rev-vdW-DF2 predicts that CHCCHCO adsorbed on the Rh (100) facet has a minimum adsorbate–surface C–Rh distance of 1.99 Å, a C–H bond length in the adsorbate of 1.10 Å, a longest intra-adsorbate C-C bond length of 1.50 Å and a C–O bond length in the adsorbate of 1.23 Å.